crystal; space group; system; method; remark; result
magnesium pyrosulfate; P-1, No. 2; Li substitutional on Mg, Wyckoff site 1a, x = 0, y = 0, z = 0; hybrid DFT (HSE06); further charges may be stable; "trap level Et − Ev (0/-) 0.78 eV; trap depth Ec − Et (0/-) 7.08 eV"
AlSnSbO6; P-31c, No. 163; Al on the Sn site; r2SCAN with HSE06 band edges; further charges may be stable; "trap level Et − Ev (0/-) 1.42 eV; trap depth Ec − Et (0/-) 2.15 eV"
3C-silicon carbide; F-43m, No. 216; Rh substitutional on Si; hybrid DFT (HSE06); further charges may be stable; "trap level Et − Ev (+/0) 1.70 eV; trap depth Ec − Et (+/0) 0.53 eV; trap level Et − Ev (0/-) 2.17 eV; trap depth Ec − Et (0/-) 0.06 eV"
CuAlTeS; Cc, No. 9; H interstitial; r2SCAN with HSE06 band edges; -; "trap level Et − Ev (+/0) 0.78 eV; trap depth Ec − Et (+/0) 1.70 eV; trap level Et − Ev (0/-) 0.94 eV; trap depth Ec − Et (0/-) 1.54 eV"